Formula	Space group	System	Theory	Closest bismuth–sulfur distance, charge state +1 [Å]	Displacement of Bi from the lattice site in charge state +1 [Å]	Closest bismuth–selenium distance, charge state -1 [Å]	Displacement of Bi from the lattice site in charge state -1 [Å]
triclinic ordered GeSe<sub>0.75</sub>S<sub>0.25</sub>	P-1	Bi dopant on a Ge site (BiGe), an ordered alloy, on the 2i site with 1 S + 2 Se neighbours at a mean 2.53 Å	HSE06 hybrid DFT	2.62	0.15	2.82	0.53